Computed values

- reaction MoH2(EtCp)2(g) + 2 (CH3)3CNH2(g) → Mo(s) + 2 CH3CN(g) + 9 C2H4(g): rev-vdW-DF2 (remark: this method missed its lab check, putting depositions too far uphill) reaction energy (electronic) 8.83 eV, reaction free energy at 200 °C with each gas at 1 bar 1.67 eV, reaction free energy at 300 °C with each gas at 1 bar 0.31 eV, reaction free energy at 400 °C with each gas at 1 bar -1.02 eV